First-principles data

compound; space group; case; method; remark; result
a free-standing (211) film of 5 cation layers cut from antipolar orthorhombic (Pbca) Hf0.5Zr0.5O2; -; indexed on a 10.0 × 5.2 × 5.1 Å cell, Hf and Zr in alternate planes, with 4 H2O taken up on each face per 90 Å² cell; r²SCAN on r²SCAN+rVV10 geometries; "not checked against measurements; sensitive to the arrangement of H"; size of the vacuum-level shift from one face to the other 0.44 eV
amorphous InGaZnO_x (In/Ga/Zn molar ratio 1/4/1); -; O atom (bonded to 1 In and 2 Ga at 1.87 to 2.18 Å), quenched structure 5, no defects; r2SCAN meta-GGA; "such values missed their lab check; a learned potential made the glass"; "¹⁷O QCC (C_Q) 5.63 MHz; EFG asymmetry parameter η 0.34"
pristine β-Si3N4(0001); -; "C atom (in C2H5; bonded to 3 H and C; one of 2 alike) of reacted GaEt3 (split into C2H5Ga (on N) and 2 × C2H5 (on Si)), surface coverage 0.67 nm⁻²"; PBEsol ΔSCF on r²SCAN+rVV10 geometries; "not checked against measurements; the surface is metastable, as it has a lower form; other products may be lower"; C 1s core-level shift with respect to C bound to 3 H and one C in gas-phase triethylgallium -0.19 eV
near-interface Ga dangling bond (three N neighbours) with an extra F, Si3N4 on polar-face Al0.25Ga0.75N; -; 0.6 Å inside Al0.25Ga0.75N from interface 1, where its (0001) metal face meets Si3N4; r2SCAN meta-GGA; "one site in one model; one charge is only metastable; the glass itself may hold the carrier; a lower structure may be missing; the passivant also bonds to other atoms; involves a charge at which the stack's own anions bond to each other; the carrier is trapped on other atoms nearby; the same calculation in HSE06 missed its lab check"; (+2/+1) charge transition level above the VBM of Al0.25Ga0.75N -0.10 eV
polar-oriented GaN with Si3N4 overlayers; -; "N atom (bonded to 2 Si at 1.73 to 1.74 Å and 1 Ga at 1.88 Å; 2.9 Å from the defect's centre; 1.1 Å into the amorphous Si3N4 from the interface at the Ga face (0001) of GaN) at an N dangling bond (backed by two Si and one Ga) (charge -1; 1.3 Å into the amorphous Si3N4 from the interface at the Ga face (0001) of GaN) in a stack"; HSE06 hybrid DFT; one small model of the interface; q_IAO(N) in the ground state -1.07 e
an O vacancy with 2 N in place of 2 O beside it near the interface of amorphous SiO2 on amorphous InGaZnO4; -; 0.3 Å into the amorphous SiO2 from interface 1; HSE06 hybrid DFT; "one site in one model; one charge is only metastable; involves a charge at which two N have bonded as N2 or its anion; the defect moves or rebonds away from this site; includes a wider rearrangement of the stack; an unsure charge correction; this method missed its lab check"; thermodynamic transition level ε(+3/+2) relative to the valence band maximum of amorphous InGaZnO4 2.82 eV
monoclinic ZrO2; P21/c; chlorine-yttrium pair (Cl_O–Y_Zr), charge -1, spin 1/2, on the O site with 3 Zr at a mean 2.09 Å, about C1 symmetry, nucleus: Zr with 7 O at 2.06 to 2.29 Å, 3.11 Å from the atom with the most spin; PBEsol on HSE06 geometries; "hardly checked against measurements for such a metal; the orbital term is left out, and may be large; the isotropic part lacks core polarization"; ⁹¹Zr anisotropic hyperfine coupling constant b (A∥ = a + 2b) -6.95 MHz
wurtzite ZnO; -; zinc-site platinum (Pt_Zn), net magnetization 2 μB (q = +2), 1 μB (q = +1); HSE06 hybrid DFT; "the spin is unsure; such energies were too low in their lab check"; "vertical PL energy, conduction band electron captured by the defect at q = +2 0.77 eV; optical ionization energy (vertical) for hole detrapping from charge +2 1.77 eV"
the reaction cyclo[CH(CH3)CH2N(CH3)2SiHO]* → cyclo[CH(CH3)CH2N(CH3)2SiO]* + H* on Ni(111); -; -; RPBE//rev-vdW-DF2; -; activation energy from the adsorbed reactant 0.02 eV
oxygen interstitial (O_i) in a-In-Ga-Zn-O with In:Ga:Zn = 3:2:1; -; at a site where it rests at charge 0 as a peroxide ion, with O bonded to In at 2.11 Å, In at 2.34 Å, In at 2.56 Å, and O bonded to In at 2.17 Å, In at 2.26 Å, In at 2.31 Å, Fermi level at the conduction band minimum, against ½O2; HSE06 (relaxed in HSE06); "a learned potential made the glass; not checked against measurements, and a related check on crystals missed; one site in one model; includes a lasting rearrangement of the glass"; formation energy in charge state -1 0.35 eV
amorphous InGaZnO_x (In/Ga/Zn molar ratio 1/2/1); -; "O atom (bonded to 1 In and 3 Zn; 3.41 Å from the defect) at an O vacancy (charge 0; the missing O was bonded to 1 In, 1 Ga and 1 Zn; nearest metals Ga at 1.6 Å, Zn at 1.8 Å, In at 2.5 Å, Zn at 3.2 Å and Ga at 3.3 Å)"; r2SCAN meta-GGA; "not checked against measurements; a learned potential made the glass; with the core hole its sign may differ"; "O 1s XPS binding energy shift (initial-state approximation) referenced to the mean of all O sites in the defect-free film 0.89 eV; initial-state O 1s core-level shift (CLS) from the same atom's binding energy in the pristine structure 0.28 eV"
gas-phase ligand exchange between ScCl3 and SiF4 to form ScCl2F and SiClF3; -; -; ωB97X-D3(BJ); -; "TS entropy at 298 K and 1 bar relative to the separated reactants, singlet path -158.5 J/(mol K); zero-point contribution to the transition-state enthalpy relative to the separated reactants, singlet path 2.4 kJ mol⁻¹"
an As vacancy near the interface of Al2O3 on In0.5Ga0.5As(110); -; 7.1 Å into the In0.5Ga0.5As from interface 1, the upper (110) face of In0.5Ga0.5As against Al2O3, at a site bonded to 2 Ga + 2 In; HISS; "one site in one model; one charge is only metastable; includes a wider rearrangement of the stack; the same calculation in HSE06 missed its lab check"; "(-1/-2) charge transition level above the VBM of In0.5Ga0.5As 1.32 eV; (-1/-3) charge transition level above the VBM of In0.5Ga0.5As 1.25 eV; (-2/-3) charge transition level above the VBM of In0.5Ga0.5As 1.19 eV"
the aqueous equilibrium [Pt(C3H4N2)(H2O)3]²⁺ ⇌ [Pt(C3H4N2)(OH)(H2O)2]⁺ + H⁺; -; ligand, in any protonation state: pyrazole; PBE0-D3(BJ)/SMD//B3LYP-D4 with no outer waters and a literature proton hydration energy; "the same calculation in ωB97M-V/SMD missed its lab check; the method's mean absolute error on like measurements is 4.1 log units"; −log Ka at 25 °C -1.0
amorphous Ga2O3; -; "Ga atom (bonded to 5 O; 3.52 Å from the defect) at interstitial H (charge -1; as H on metal; nearest metals Ga at 1.6 Å, Ga at 2.3 Å, Ga at 3.0 Å, Ga at 3.1 Å and Ga at 3.2 Å)"; r2SCAN meta-GGA; "not checked against measurements; a learned potential made the glass; usually not the lowest form at this charge; without the cell's charged background, about 0.2 eV higher per unit of positive charge; with the core hole its sign may differ"; "Ga 1s XPS binding energy shift (initial-state approximation) referenced to the mean of all Ga sites in the defect-free film 0.08 eV; initial-state Ga 1s core-level shift (CLS) from the same atom's binding energy in the pristine structure 0.00 eV"
oxygen vacancy near the interface of germanium (001) with SiO2; -; 0.5 Å into the amorphous SiO2 from interface 1, total charge +1, reaction: Si-H-Ge → Si-Ge + H on a nearby anion; r2SCAN meta-GGA; "one path at one site in one model; the products have a lower arrangement; only H's modes are counted; not checked against measurements"; "ΔZPE of the forward barrier for H -0.048 eV; ZPE correction to the forward barrier (D) -0.034 eV; ZPE correction to the reverse activation energy (H) -0.156 eV; change in reverse barrier height due to zero-point energy, D case -0.110 eV; reaction-energy shift from zero-point motion for ¹H 0.108 eV; zero-point vibrational energy (ZPVE) correction to the energy of reaction, deuterium case 0.076 eV"
zinc-blende GaAs; F-43m; carbon-sulfur pair (C_As–S_As), charge 0, Cs symmetry, local vibrational mode: the highest of 3, mainly a stretch of Ga-C; r2SCAN meta-GGA; -; change in harmonic wavenumber when the defect's carbon-12 atom is replaced by carbon-13 -21.5 cm-1
bare anatase TiO2(101); -; "Si atom (in SiH2; bonded to 2 H, and to 2 O of the surface) of the adsorbed product of the step SiH3* → SiH2* + H* (earlier: SiH3(NiPr2) dissociates at its bond to NiPr2), coverage 0.86 per nm²"; r²SCAN on r²SCAN+rVV10 geometries; the product may have lower forms; "Si Bader charge (ground state) 2.94 e; q_Bader(Si) with the core hole (hole charge included) 2.57 e; ΔN_Bader of the adsorbate (core-hole state minus ground state, overestimates charge transfer) 0.43"
zinc-blende InP; F-43m; Nb on In's site, charge +2, atom: P with 1 Nb at 2.40 Å and 3 In at 2.66 Å, 2.4 Å from the defect; HSE06 ΔSCF on r²SCAN geometries; "such values missed their lab check, which had only other elements; one k-point can split like atoms by about 0.3 eV"; ΔBE(P 2p) vs. defect-free bulk 0.67 eV
rutile GeO2 (P42/mnm) with Sb on 6.25% of the Ge sites (2.2×10²¹ cm⁻³); -; periodic array of neutral dopants, at the undoped r2SCAN lattice, no spin-orbit coupling; LAK on r²SCAN geometries; the same calculation in HSE06 missed its lab check; "computed electron-induced band gap change in the pristine host (jellium model, equal carrier density) 0.006 eV; absorption-edge blueshift for the pristine host with as many added electrons and a uniform compensating background 1.858 eV; electron optical effective mass (undoped host, same electron concentration, jellium background) 0.551 m0; unscreened free-carrier plasma energy of the undoped crystal with as many electrons and a uniform neutralising background 2.37 eV"
hydroxylated (101) face of α-cristobalite SiO2 with 4.9 OH nm⁻² present as single silanols; -; "band of the Si-O stretch of O bonded to Ru and Si (mixed with the Si-O stretch of OH bonded to Si; one mode per cell) at the reacting site after the step O-Ru(C5H5)* + HCOOH → O-Ru(O2CH)* + CpH (earlier: RuCp2 binds at O-H and loses Cp as CpH), slab model with a cell area of 1.6 nm²"; DFT (PBEsol); "such values missed their lab check in r2SCAN+rVV10; the product may have lower forms"; ω_harm 920 cm-1
a-La2O3; -; reaction La-O + HBr → La-Br + H-O of one molecule with one La-O bond, single representative site, r(La–O) = 2.46 Å, 7 O on the attacked La, 4 La on the leaving O, angles to the bond 104°/106°/135°; PBE0-D3(BJ) on r²SCAN+rVV10 geometries; a learned potential made the glass; computed zone-center band gap of the bare supercell before adding the molecule 5.51 eV
t-phase ZrO2 (space group P42/nmc) with 6.25 cation% Zn and 6.25 cation% W; -; fully relaxed, single Zr28Zn2W2O64 SQS; r²SCAN+rVV10; the tetragonal cell is distorted, and is tetragonal only on average; "mass per unit volume 6.280 g/cm3; effective infrared-active mode frequency 199 cm-1"
Al vacancy near the interface of pseudomorphic Al0.5Ga0.5N on GaN(0001); -; interface 1 (Ga-polar (0001) GaN vs Al0.5Ga0.5N), 4.1 Å into Al0.5Ga0.5N, 4 N nearest neighbours; HSE06 hybrid DFT; "one site in one model; this method missed its lab check; includes rebonding"; "ε_vert(-2→-3) − E_VBM(GaN) 2.90 eV; energy gained by relaxing the defect in charge state -3 from the geometry of charge state -2 0.82 eV; ε_vert(-3→-2) − E_VBM(GaN) 1.50 eV; energy gained by relaxing the defect in charge state -2 from the geometry of charge state -3 0.58 eV; configuration coordinate displacement ΔQ for the -2/-3 transition 2.2 amu^½ Å"
WS2; -; primary S recoil, 2H polytype, 3-fold W-coordinated, 150-atom supercell at 0 K, r2SCAN+rVV10 lattice constants, recoil along [-0.18 -0.82 1 0.12], 50° from the nearest bond direction, impact parameter 0.8 Å to the W atom 3.9 Å ahead, single trajectory at a 11.9 eV recoil; PBEsol on r²SCAN geometries; not checked against measurements; trajectory's peak potential energy above that of the defect-free crystal 9.47 eV
phosphorus-substituted GaN in the wurtzite structure at an anion-site concentration of 2.08%; -; fully relaxed Ga48PN47 supercell; HSE06 hybrid DFT; the same calculation in r2SCAN+rVV10 missed its lab check; "ε∞ perpendicular to c 5.19; high-frequency relative permittivity ε∞ along c 5.34"
a single Sb adatom on Fe(100); -; -; r²SCAN+rVV10; not checked against measurements; Ead, free-atom reference (negative for exothermic adsorption) -4.615 eV
Ge(100)-(2×1), with one OH and one H on each dimer, and every OH on the same side of the row; -; etch step (*Ge)2(*GeH)Ge(OH) + H2O(g) → (*Ge)2Ge(OH)2 + *GeH2 (H2O breaking the Ge-Ge dimer bond), at the Ge that starts bonded to O at 1.80, Ge at 2.44, Ge at 2.45 and Ge at 2.51 Å, whose 2.51 Å bond breaks, 1.28 nm² cell; transition-state theory on RPBE//r²SCAN+rVV10; r2SCAN+rVV10 missed its lab check on barriers; "log10 of the reaction rate per free site in s⁻¹ from the gas phase at 1 Torr and 25 °C -16.4; log10 of the reaction rate per free site in s⁻¹ from the gas phase at 1 Torr and 250 °C -8.6; log10 of the reaction rate per free site in s⁻¹ from the gas phase at 1 Torr and 600 °C -4.4; log₁₀[k(25 °C)/s⁻¹] for reaction from the adsorbed complex -10.5; log₁₀[k(250 °C)/s⁻¹] for reaction from the adsorbed complex -1.1"
gaseous GeMe3I; -; name: iodotrimethylgermane; binary-encounter-Bethe (BEB) theory on G0W0 levels//ωB97X-D3(BJ); not checked against measurements; "total ionisation cross section σ_ion for 70 eV electrons 18.9 Å²; total ionisation cross section σ_ion for 100 eV electrons 17.7 Å²; total ionisation cross section σ_ion for 200 eV electrons 13.3 Å²; total ionisation cross section σ_ion for 500 eV electrons 7.45 Å²; total ionisation cross section σ_ion for 1000 eV electrons 4.44 Å²"
a shorted capacitor of wurtzite Al0.86Sc0.14N (0001) between Co(0001) electrodes; -; 8 cation planes thick, ordered alloy with zigzag chains of the rarer cation, hcp Co strained to fit the film, abrupt single-domain model, planes counted from the interface that the polarization points away from; r²SCAN+rVV10; "not checked against measurements; an electrode reconstructed"; "layer-resolved out-of-plane cation–anion polar shift (cation layer 7) 0.56 angstrom; layer-resolved out-of-plane cation–anion polar shift (cation layer 8) 0.61 angstrom"
alpha-GaN; -; magnesium-vacancy pair (Mg_Ga–V_Ga), net magnetization 2 μB (q = -2), 1 μB (q = -3); HISS; "the pair isn't bound at some charges; from an extrapolated curve; such barriers missed their lab check, and real ones can be far lower"; classical barrier for hole capture at charge state -3 (configuration-coordinate diagram) 1.51 eV
Mo; Im-3m; Cu on Mo's site, 108-site supercell; r2SCAN meta-GGA; -; "Bader charge on Cu -0.39 e; nearest Cu–Mo separation 2.75 angstrom; distance of the copper atom from its nominal lattice position 0.00 angstrom; coordination number of Cu 8; relaxation volume -3.0 Å^3; average principal value of the force-dipole tensor -5.0 eV"